Calculated properties

Ni4TeS3 in Pm, monoclinic by TM → density of states within about 0.2 eV of the Fermi energy 0.731 states/eV per atom
Zn4Ag3Pt in P4/mmm, tetragonal by HSE06 → density of states within about 0.2 eV of the Fermi energy 0.230 states/eV per atom
Au5Mn in Cmmm, orthorhombic, fixed MnPd5 cell by WC → density of states within about 0.2 eV of the Fermi energy 0.398 states/eV per atom, electron spin polarization in an energy window around E_F -24.99 %, largest atomic spin magnetic moment 3.853 Bohr magnetons
Nb4RuAlN2 in P-6m2 by r²SCAN → density of states within about 0.2 eV of the Fermi energy 0.490 states/eV per atom
fluorite-type cobalt disilicide in Fm-3m, cubic, (110) plane strained biaxially by +3% by SCAN+rVV10 → density of states within about 0.2 eV of the Fermi energy 0.338 states/eV per atom, mean magnitude of the group velocity on the Fermi surface 7.397 10⁵ m/s, strain energy E_s 18.28 meV/atom, average in-plane normal stress (+ tensile, − compressive) 7.052 GPa
RuMo3 in Immm, orthorhombic by HSE06 → density of states within about 0.2 eV of the Fermi energy 0.670 states/eV per atom, mean magnitude of the group velocity on the Fermi surface 5.359 10⁵ m/s
Pt2Mo in Immm, orthorhombic, +1.6% biaxial strain parallel to (100), zero out-of-plane strain by r²SCAN → density of states within about 0.2 eV of the Fermi energy 0.626 states/eV per atom, mean magnitude of the group velocity on the Fermi surface 5.190 10⁵ m/s, strain energy E_s 16.13 meV/atom, average in-plane normal stress (+ tensile, − compressive) 10.20 GPa
Co2LuB2 in Fddd, orthorhombic by WC → density of states within about 0.2 eV of the Fermi energy 0.439 states/eV per atom
B33 TiNi in Cmcm, orthorhombic, (001) plane strained biaxially by -0.5% by r²SCAN+rVV10 → density of states within about 0.2 eV of the Fermi energy 0.481 states/eV per atom, mean magnitude of the group velocity on the Fermi surface 2.681 10⁵ m/s, strain energy E_s 0.342 meV/atom, average in-plane normal stress (+ tensile, − compressive) -0.987 GPa
TiHf2Te6 in R-3, rhombohedral by LDA+SOC → density of states within about 0.2 eV of the Fermi energy 0.466 states/eV per atom
PdV8 in I4/mmm, tetragonal by LDA → density of states within about 0.2 eV of the Fermi energy 1.047 states/eV per atom
Mo2W in Fd-3m, cubic, fixed WCr2 cell by r²SCAN+rVV10 → density of states within about 0.2 eV of the Fermi energy 0.876 states/eV per atom